Task: estimate the r2SCAN ΔSCF on r2SCAN+rVV10 geometries result for an F atom (bonded to 2 Zr of the surface) of reacted F2 (split into 2 × F (on Zr)) on pristine monoclinic ZrO2(-111) (coverage = 0.75/nm2) (remark: its lab check passed, but had no case like this; other products may be lower).
Answer: F 1s BE (vs. E_vac of the adsorbate-free surface, one-point calibration to experiment) 689.71 eV

Q: What does transition-state theory on r2SCAN+rVV10 give for the reaction GeH4 → GeH3* + H* on Si0.5Ge0.5(100)-(2×1) with the dangling bond of each dimer atom saturated by one Cl (10 Pa gas pressure, 1.22 nm² cell) (remark: this method missed its lab check on sticking probabilities; one random arrangement of the alloy; the product can fall back, so it assumes a further step that takes 1 s; with estimated vibrations)?
A: The log10 of the net rate per site in s⁻¹ at 150 °C, ignoring competing reactions is -18.3, the log10 of the net rate per site in s⁻¹ at 250 °C, ignoring competing reactions is -15.4, the log10 of the net rate per site in s⁻¹ at 350 °C, ignoring competing reactions is -14.9 and the log10 of the net rate per site in s⁻¹ at 450 °C, ignoring competing reactions is -14.5.